Computed values

At the GGA-PBEsol level, the band of the bend of OH bonded to Si (mixed with the Si-O stretch of OH bonded to Si; one mode per cell) at the reacting site after the step O-H* + Hf(MeCp)2Me(OMe) → O-Hf(MeCp)2Me* + MeOH on α-cristobalite SiO2(101) with 4.9 single silanols per nm² (1.6 nm² cell) (remark: such values missed their lab check in r2SCAN+rVV10; the product may have lower forms) shows a harmonic wavenumber of 895 cm-1.
At the r²SCAN+rVV10 level, the band of the Si-Cl stretch of Cl bonded to Si (one mode per cell) at the reacting site after the step SiH3Cl(g) → SiH2Cl* + H* (at the two atoms of one dimer (bare Si and bare Ge)) on bare Si(001)-2×1 (2.4 nm² cell) (remark: the product may have lower forms) shows a harmonic wavenumber of 522 cm-1 and a harmonic wavenumber with D in place of H of 512 cm-1.
At the GGA-PBEsol level, the band of the rock of NH2 bonded to Hf and Si (mixed with the twist of NH2 bonded to Hf and Si; one mode per cell) at the reacting site before the step N-HfCl3* + N2H4 → N-HfCl2(NHNH2)* + HCl (earlier: HfCl4 binds at N-H and loses Cl as HCl) on β-Si3N4(0001) with 6.0 NH2 and 6.0 NH per nm² (1.5 nm² cell) (remark: such values missed their lab check in r2SCAN+rVV10; less sure, as it couples to atoms that were held) shows a harmonic wavenumber of 826 cm-1.
According to rev-vdW-DF2, the band of the C-H stretch of CH3 bonded to three Mo (one mode per cell) at the reacting site before the step Me* → CH2* + H* (earlier: Me is adsorbed alone) on pristine Mo(110) (1.1 nm² cell) (remark: such values missed their lab check in r2SCAN+rVV10) has a harmonic wavenumber of 2798 cm-1.
According to RPBE at r²SCAN's lattice, the (C_O + Y_Hf) complex in monoclinic hafnium(IV) oxide (No. 14) (charge +2, at a 3-fold site of O, C1 symmetry, local vibrational mode: the highest of 2, mainly a stretch of O-C) (remark: its lab check passed, but had no case like this) has a harmonic wavenumber of 1055 cm-1.